Simulation summary

## CaNi4Al8 [C2/m], neutral Ca-on-Ni antisite, 26-atom cell, from the pure elements
optB88-vdW results
remark: doubtful: it includes the strain energy of another functional's geometry
formation energy: 4.52 eV

## MnPd3Pt4 [I4/mmm], neutral interstitial O (O_i), 32-atom cell, from the pure elements
r2SCAN results
formation energy: 1.30 eV

## K3NaSn2Zn2 [Pm], neutral Zn-on-Na antisite (ZnNa), 32-atom cell, from the pure elements
vdW-DF2 results
remark: doubtful: it includes the strain energy of another functional's geometry
formation energy: 0.94 eV

## GeSi5C5Sn [P2], neutral C vacancy (site 2 of 3), 24-atom cell, from the pure elements
PBEsol results
formation energy: 1.03 eV

## Pt2Se10Ta2Ti [P1], neutral Pt vacancy (VPt) (site 1 of 2), 30-atom cell, from the pure elements
rVV10 results
formation energy: 2.12 eV

## Al12Nb2TiW [Cmm2], neutral interstitial H (H_i), 48-atom cell, from the pure elements
r2SCAN results
formation energy: 0.60 eV

## Cl4LiTl [C2/m], neutral Cl vacancy (VCl) (next to 2 Li and 1 Tl), 36-atom cell, from the pure elements
rVV10 results
formation energy: 1.53 eV

## Sn7Si5 [Pm], neutral Si vacancy (site 4 of 5), 24-atom cell, Si-rich
r2SCAN+rVV10 results
remark: doubtful: it includes the strain energy of another functional's geometry
formation energy: 1.73 eV

## CdHg6Te7 [R3m], neutral interstitial Hg (Hg_i), 42-atom cell, from the pure elements
PBEsol results
formation energy: 1.22 eV

## Al7In6 [R-3m], neutral Al vacancy (VAl) (12-fold site), 26-atom cell, Al-rich
PBEsol results
remark: doubtful
formation energy: 0.29 eV

## Ti5GeSi2 [Fmmm], neutral N interstitial, 32-atom cell, from the pure elements
TM results
remark: doubtful: it includes the strain energy of another functional's geometry
formation energy: -1.12 eV

## InAl4AsSb4 [R3m], neutral Al-on-As antisite, 70-atom cell, from the pure elements
SevenNet-l3i5 (machine-learned potential) results
formation energy: 1.99 eV